formula & system & method & remark & result \\
\hline
a-Al₂O₃ with OH coverage of 7.2 nm⁻² & surface Al atom (bonded to 5 O, and to F of the adsorbate; 3.3 Å below the adsorbate-free surface's top heavy atom) beside reacted ClF3 (split into ClFO (with O from the slab, with no bond to the surface) and 2 × F (on Al)), adsorbed at an areal density of 0.90/nm² & r2SCAN on r2SCAN+rVV10 geometries & one small patch, and a learned potential made the glass; the surface is metastable, as it has a lower form; other products may be lower & net Bader charge of the aluminum atom in the ground state 2.53 e; Bader charge on core-ionised Al, counting the hole's positive charge 3.01 e \\
clean (10-10) surface of AlN & surface Al atom (bonded to 3 N, and to S of the adsorbate; 0.1 Å below the adsorbate-free surface's top heavy atom) beside intact adsorbed EtSH, adsorbed at an areal density of 1.08/nm² & r2SCAN on r2SCAN+rVV10 geometries & at best metastable, as a reacted form is lower & net Bader charge of the aluminum atom in the ground state 2.37 e; Bader charge on core-ionised Al, counting the hole's positive charge 2.57 e \\
single interstitial Al atom in a-Ru₅₀Ti₅₀ & largest-void insertion with ionic relaxation, mean of the per-site values & r²SCAN & a learned potential made the glass & q_Bader(Al) at the energy minimum 1.41 e; Bader volume of Al at its equilibrium site 8.6 Å3; magnetic moment on Al at its relaxed site 0.0 Bohr magnetons; d_min(Al–X) at rest, X = any neighbouring atom 2.52 Å \\
bare NiAl(110) & surface Al atom (bonded to 6 Ni and 4 Al, and to Cl of the adsorbate; level with the adsorbate-free surface's top heavy atom) beside reacted SiHCl3 (split into Cl2HSi (on Ni) and Cl (on Al and Ni)), coverage 1.08 per nm² & r2SCAN on r2SCAN+rVV10 geometries & other products may be lower & net Bader charge of the aluminum atom in the ground state 1.79 e; Bader charge on core-ionised Al, counting the hole's positive charge 0.34 e \\
clean (110) surface of RuAl & surface Al atom (bonded to 6 Ru and 4 Al, and to Br of the adsorbate; 0.1 Å below the adsorbate-free surface's top heavy atom; one of 2 alike) beside reacted SiBr4 (split into BrSi (on Ru), 2 × Br (on Al and Ru) and Br (on Ru)), adsorbed at an areal density of 1.00/nm² & r2SCAN on r2SCAN+rVV10 geometries & other products may be lower & net Bader charge of the aluminum atom in the ground state 1.92 e; Bader charge on core-ionised Al, counting the hole's positive charge 0.54 e; range of initial-state Al 2p3/2 core-level shifts among like atoms (max − min) 0.12 eV \\